[r²SCAN] Rh9Y2Sr (11-26) surface (space group R-3m, no. 166): work function = 3.9 eV
[r²SCAN] BaLu2O4 (space group Pnma): formation energy per atom = -3.6 eV per atom
[r²SCAN] Sc19BaAs13S7 (space group Pmmm, no. 47): bulk modulus = 89 GPa
[r2SCAN+rVV10] In8ZnMg3S16 (space group P-4m2, no. 115): bulk modulus = 76 GPa
[r²SCAN] Pt2Sm5Sb (space group I4/mcm, no. 140): cell volume per atom = 27 Å3/atom
[r²SCAN] SrZrSb (space group P4/nmm): bulk modulus = 53 GPa
[r2SCAN+rVV10] GaIn6GdSe20 (space group P1, no. 1): cell volume per atom = 28 Å3/atom
[r²SCAN] Ba2LuHfHO5 (space group Pmc21): net magnetic moment μ = 0.0 μB per atom